According to DFT-r2SCAN, Li2CrN2 (Ibam) has a formation enthalpy of -0.72 eV/atom.
At the DFT-r2SCAN level, Ta6Ni8Be15 (Fm-3m) shows a formation enthalpy of -0.43 eV/atom.
At the DFT-r2SCAN level, Be2NF (I-42d) shows a formation enthalpy of -1.90 eV/atom.
According to DFT-PBE, CuHgSeBr (Pmma) has a formation enthalpy of -0.29 eV/atom.
At the DFT-r2SCAN level, W2FeNiSi2 (Cmcm) shows a formation enthalpy of -0.30 eV/atom.
At the DFT-r2SCAN level, BaSr2MgSi2O8 (P-3m1) shows a formation enthalpy of -3.27 eV/atom.
According to r²SCAN+D4, As3PO2S4 (P2_1/m) has a formation enthalpy of -0.66 eV/atom.
According to r²SCAN+rVV10, LiBeN (R3m) has a formation enthalpy of -0.99 eV/atom.
At the DFT-r2SCAN level, Ca2LuRuO6 (P2_1/c) shows a formation enthalpy of -2.74 eV/atom.
At the PBE+U level, V2SiO4 (Fd-3m) shows a formation enthalpy of -2.57 eV/atom.
According to DFT-r2SCAN, K2Ag2TiS4 (P4_2/mcm) has a formation enthalpy of -1.14 eV/atom.
According to r²SCAN+U, CrAcO3 (Pm-3m) has a formation enthalpy of -3.20 eV/atom.
At the DFT-PBEsol level, Ra2SrTeO6 (I4/m) shows a formation enthalpy of -2.36 eV/atom.
At the DFT-r2SCAN level, AgCoCrS3 (P3m1) shows a formation enthalpy of -0.63 eV/atom.
At the DFT-r2SCAN level, NaV2Se2F (I4mm) shows a formation enthalpy of -1.52 eV/atom.
According to r²SCAN+U, NiGa2O4 (Imma) has a formation enthalpy of -1.95 eV/atom.